Q: What does HSE06 give for a Bi$_{2}$Na$_{5}$Cs(11$\bar{2}$0) slab [P3m1, no. 156] (13.6 Å thin film)?
A: The electron affinity χ is 3.00 eV.

Q: What does HSE06 give for a slab model of the (010) surface of VCa$_{2}$O$_{4}$ (around 14 Å in thickness, indices relative to the ordered structure's axes, outermost Ca exchanged for Sr)?
A: The electron affinity χ is 0.87 eV.

Q: What does HSE06 give for a NiRuTi$_{2}$Sb$_{2}$(110) slab [I$\bar{4}$2d, no. 122] (4.2 Å thin film)?
A: The electron affinity χ is 3.66 eV.

Task: estimate the r2SCAN+D3(BJ) result for the (100) surface of RbLiBr2 [Immm] (6.4 Å film).
Answer: electron affinity χ 1.50 eV

Q: What does LDA give for an InLi$_{2}$SbSe$_{4}$(100) slab [I$\bar{4}$m2, no. 119] (5.6 Å thin film)?
A: The electron affinity χ is 4.33 eV.

Q: What does SOGGA give for a SnAu$_{2}$SrSe$_{4}$(010) slab [I222, no. 23] (19.7 Å thin film)?
A: The electron affinity χ is 4.24 eV.

Task: estimate the HSE06 result for a PtCs$_{2}$H$_{4}$(100) slab [P4$_{2}$/mnm, no. 136] (15.2 Å thin film).
Answer: electron affinity χ 0.93 eV

Task: estimate the r2SCAN result for a freestanding sheet of BiSbSe$_{3}$ (remark: doubtful).
Answer: electron affinity χ 4.95 eV

Task: estimate the BEEF-vdW result for a TaNa$_{2}$RbSe$_{4}$(100) slab [I$\bar{4}$2m, no. 121] (15.1 Å thin film).
Answer: electron affinity χ 4.01 eV

Q: What does vdW-DF give for a freestanding sheet of GaIn$_{7}$Se$_{8}$ [R3m, no. 160] (2-layer stack)?
A: The electron affinity χ is 4.99 eV.

Q: What does LDA give for a strontium carbonate(110) slab [Ama2, no. 40] (5.4 Å thin film)?
A: The electron affinity χ is 1.84 eV.

Task: estimate the HSE06 result for a SrLiP(11$\bar{2}$0) slab [P$\bar{6}$m2, no. 187] (6.4 Å thin film).
Answer: electron affinity χ 2.75 eV

Q: What does PBEsol give for the (001) surface of Ba2TaN3 [C2/c] (13.2 Å film)?
A: The electron affinity χ is 1.83 eV.

Q: What does LDA give for a Hg$_{2}$Cd$_{3}$S$_{3}$Se$_{2}$(100) slab [C2, no. 5] (9.4 Å thin film)?
A: The electron affinity χ is 4.92 eV.

Q: What does SCAN+rVV10 give for a BiScSr$_{2}$O$_{6}$(11$\bar{2}$0) slab [R$\bar{3}$, no. 148] (11.6 Å thin film)?
A: The electron affinity χ is 4.45 eV.

Task: estimate the HSE06 result for an In$_{5}$PAs$_{2}$Sb$_{2}$(100) slab [Imm2, no. 44] (8.8 Å thin film).
Answer: electron affinity χ 3.74 eV

Q: What does r2SCAN+D3(BJ) give for the (100) surface of In4GaP5 [I-4m2] (8.2 Å film)?
A: The electron affinity χ is 3.90 eV.

Task: estimate the r2SCAN result for an In$_{3}$P$_{2}$Sb(110) slab [Cmc2$_{1}$, no. 36] (8.4 Å thin film).
Answer: electron affinity χ 3.76 eV

Task: estimate the r2SCAN+rVV10 result for a dicalcium nitride hydride(11$\bar{2}$0) slab [R$\bar{3}$m, no. 166] (10.6 Å thin film).
Answer: electron affinity χ 1.53 eV

Task: estimate the HSE06 result for a RbCl$_{2}$F(010) slab [Cm, no. 8] (9.2 Å thin film).
Answer: electron affinity χ 2.88 eV

Q: What does HSE06 give for the (010) surface of In2PSb [Cm] (10.9 Å film)?
A: The electron affinity χ is 3.80 eV.

Q: What does r2SCAN give for an Al$_{2}$Ga$_{3}$P$_{4}$Sb(11$\bar{2}$0) slab [R3m, no. 160] (5.9 Å thin film)?
A: The electron affinity χ is 4.89 eV.

Q: What does PBEsol give for a Pb$_{3}$MgS$_{2}$Se$_{2}$(10$\bar{1}$0) slab [R$\bar{3}$m, no. 166] (4.7 Å thin film)?
A: The electron affinity χ is 3.31 eV.

Q: What does MS-PBEl give for a freestanding sheet of Mo$_{2}$SeTe$_{3}$ [P2/m, no. 10] (4-layer stack)?
A: The electron affinity χ is 4.05 eV.